compound & symmetry & functional & ΔEf [eV atom⁻¹] \\
\hline
MgHf4N5 & C2/m, #12 & r²SCAN & -1.81 \\
Au2AsP2 & C2/m & r²SCAN & -0.16 \\
BaBi2O6 & P-31m, #162 & r2SCAN+rVV10 & -1.55 \\
Sc17TiIr6O36 & P1 & r²SCAN & -3.00 \\